Calculated properties

amorphous Al2O3 layer between (110)-oriented molybdenum electrodes with an additional 6.2 oxygen atoms per square nanometre, Mo atom (bonded to 1 O at 2.06 Å and 9 Mo at 2.59 to 3.24 Å; 4.3 Å from the defect's centre; in the electrode's outer plane) at N on O's site (1.0 Å outside the electrode's outer plane) in a stack by LAK ΔSCF on r²SCAN geometries (remark: atoms' shifts narrowly missed their lab check; one small model of the interface; the stack has a lower, rebuilt form; includes a wider rearrangement of the stack; atoms move off their sites) -> Mo 3d5/2 XPS peak position in binding energy (E_F = 0, calibrated to one measured peak) 228.02 eV, Mo 3d core-level shift relative to the mean binding energy inside the defect-free electrode -0.10 eV
p(2×1)-O/Mo(110) (0.5 ML, threefold hollow), surface Mo atom (bonded to O, H and 10 Mo; 1.2 Å below the adsorbate-free surface's top heavy atom; one of 2 alike) beside reacted SiH2(NHtBu)2 (split into C8H21N2Si (on O) and H (on Mo)), coverage 0.55 × 10¹⁴ cm⁻² by r²SCAN ΔSCF on r²SCAN+rVV10 geometries (remark: its lab check passed, but had no case like this; other products may be lower) -> Mo 3d5/2 core-level binding energy (CLBE, Fermi-level reference, aligned to one measured peak) 227.99 eV, Mo 3d5/2 binding energy shift relative to the substrate peak 0.10 eV, Mo 3d5/2 initial-state shift vs. the substrate line 0.23 eV, ΔBE_final(Mo 3d5/2) vs. substrate peak -0.13 eV